Sr2CaZnN (space group P4/mmm, No. 123) | r2SCAN+rVV10 | Sr 4d contribution to N(EF) in states per eV per Sr atom: 0.42 | Ca 3d contribution to N(EF) in states per eV per Ca atom: 0.16 | Zn 3d contribution to N(EF) in states per eV per Zn atom: 0.003 | N 2p contribution to N(EF) in states per eV per N atom: 0.087
Fe2SnCl8 (space group C2/m, No. 12) | r2SCAN+U+rVV10 | mean energy of the filled chlorine 3p states measured from the valence band edge: -2.30 eV
Y2MgNi2 (space group Cmmm) | r2SCAN | elastic stiffness constant C11: 95.7 GPa | elastic stiffness constant C12: 52.2 GPa | elastic stiffness constant C13: 60.6 GPa | elastic stiffness constant C22: 87.2 GPa | elastic stiffness constant C23: 44.2 GPa | elastic stiffness constant C33: 97.2 GPa
Cu15Ga (space group P4/mmm, No. 123) | r2SCAN | 400–700 nm absorption cross section per volume of a sphere in water in the small-particle limit: 27 μm²/μm³ | 700–1350 nm absorption cross section per volume of a sphere in water in the small-particle limit: 1.1 μm²/μm³